[DFT-r2SCAN] HfTi7Zn4N4 (Aem2), far pair: minimum distance between the two hafnium atoms = 5.167 Å